Simulation summary

## orthorhombic La$_{4}$Fe in Fdd2
DFT-r2SCAN results
magnetisation: 0.016 T
spin polarisation at Fermi level: 26 %

## CsCuCl3 in C2/m
r2SCAN+rVV10 results
magnetisation: 0.089 T

## rhombohedral Rb$_{3}$Ce$_{3}$GeS$_{8}$ in R-3m
r2SCAN+rVV10 results
magnetisation: 0.026 T
spin polarisation at Fermi level: 100 %

## Rb2Pa2PuSe6 in C2/m
r2SCAN+rVV10 results
magnetisation: 0.25 T
spin polarisation at Fermi level: 100 %

## tetragonal VMn$_{3}$Pd$_{12}$ in P4/mmm
DFT-r2SCAN results
magnetisation: 0.66 T
spin polarisation at Fermi level: -42 %

## orthorhombic ZrFeAl in Imma
DFT-r2SCAN results
magnetisation: 0.34 T
spin polarisation at Fermi level: 1 %

## monoclinic Pu$_{3}$O$_{5}$N in C2/c
r2SCAN+U results
magnetisation: 1.09 T
spin polarisation at Fermi level: 100 %

## La6MnBi2 in P-62m
r2SCAN+rVV10 results
magnetisation: 0.053 T
spin polarisation at Fermi level: 9 %

## orthorhombic BaCaEuSb$_{2}$ in Cmc2$_{1}$
r2SCAN+rVV10 results
magnetisation: 0.44 T
spin polarisation at Fermi level: 100 %

## MgZr2Mn in P4/mmm
DFT-r2SCAN results
magnetisation: 0.30 T
spin polarisation at Fermi level: 28 %

## monoclinic CaCu$_{3}$Ga$_{2}$Ru$_{2}$O$_{12}$ in C2/m
DFT-r2SCAN results
magnetisation: 0.17 T

## La12Mn3Al4Se28 in P1
r2SCAN+rVV10 results
magnetisation: 0.029 T